Calculations on substitutional Nb on the W site in amorphous W4N (mean over sites) with DFT-r2SCAN (remark: not checked against measurements; a learned potential made the glass; sites were chosen for an easy hop of the host's atom) yield a vacancy-mediated migration barrier into an adjacent W vacancy of 0.55 eV.
Calculations on Zr on W's site in amorphous W36Si14N50 (mean over sites) with DFT-r2SCAN (remark: not checked against measurements; a learned potential made the glass; sites were chosen for an easy hop of the host's atom) yield a vacancy-mediated migration barrier into an adjacent W vacancy of 1.28 eV.